Calculated properties

We ran the study of a defect in HSE06 (on r²SCAN+rVV10's structures) on a H interstitial defect in orthorhombic LiGaO2 (space group Pnma) and found that its HSE06 donor level of H_i below the conduction band minimum is 0.40 eV, its defect acceptor ionization energy E_A − E_V calculated with HSE06 is 5.19 eV and its HSE06 trap depth of the deepest defect level, relative to the nearest band edge is 0.40 eV.
When a H interstitial defect in tetragonal Ba3Zr2O7 (space group I4/mmm) is calculated with the study of a defect in HSE06 (with r²SCAN's lattice and size correction), the HSE06 donor level of H_i below the conduction band minimum is 1.32 eV, the defect acceptor ionization energy E_A − E_V calculated with HSE06 is 3.36 eV, the HSE06 trap depth of the deepest defect level, relative to the nearest band edge is 1.32 eV and the HSE06 defect formation energy of interstitial hydrogen in the +1 charge state (Fermi level at the VBM, H2 gas reservoir) is -1.86 eV.
We ran a hydrogen-like model (on r²SCAN+rVV10's band mass) on a H interstitial defect in orthorhombic NaGaO2 (space group Pnma) (remark: a hydrogen-like estimate) and found that its HSE06 donor level of H_i below the conduction band minimum is 0.10 eV and its HSE06 trap depth of the deepest defect level, relative to the nearest band edge is 0.10 eV.
We ran the study of a defect in HSE06 (with r²SCAN's lattice and size correction) on a H interstitial defect in orthorhombic NaCa2Nd5Al4O16 (space group Pmm2) (remark: 4f levels left out) and found that its HSE06 donor level of H_i below the conduction band minimum is 1.06 eV, its defect acceptor ionization energy E_A − E_V calculated with HSE06 is 3.04 eV, its HSE06 trap depth of the deepest defect level, relative to the nearest band edge is 1.06 eV and its HSE06 defect formation energy of interstitial hydrogen in the +1 charge state (Fermi level at the VBM, H2 gas reservoir) is -1.21 eV.
We ran the study of a defect in HSE06 (with r²SCAN+rVV10's lattice and size correction) on a H interstitial defect in triclinic PmCdF5 (space group P-1) (remark: 4f levels left out) and found that its HSE06 donor level of H_i below the conduction band minimum is 0.78 eV, its defect acceptor ionization energy E_A − E_V calculated with HSE06 is 5.37 eV, its HSE06 trap depth of the deepest defect level, relative to the nearest band edge is 0.78 eV and its HSE06 defect formation energy of interstitial hydrogen in the +1 charge state (Fermi level at the VBM, H2 gas reservoir) is -3.24 eV.
When interstitial H in K2Sn3O7 (space group Pnma) is calculated with a hydrogen-like model (on r²SCAN's band mass) (remark: a hydrogen-like estimate), the HSE06 donor level of H_i below the conduction band minimum is 0.06 eV and the HSE06 trap depth of the deepest defect level, relative to the nearest band edge is 0.06 eV.